Calculated properties

Task: estimate the DFT-r2SCAN result for a sheet of Bi2Sb4Se6Te3 [C2/m] (1 layer).
Answer: E_vac − E_CBM 4.62 eV

Q: What does rVV10 give for Se1 Te1 [No. 3]?
A: The average volume per atom is 31.2 Å^3/atom.

Task: estimate the DFT-PBEsol result for the (110) surface of V [Im-3m] (12.6 Å film).
Answer: specific surface energy 2.71 J/m2
As measured, V (bcc, Im-3m) has a mean surface energy of 2.5 J/m².

Q: What does HSE06@PBE give for C5 Ge1 Si2(010) surface [No. 8] (film thickness 6.0 Å)?
A: The calculated Eg (direct) is 1.283 eV.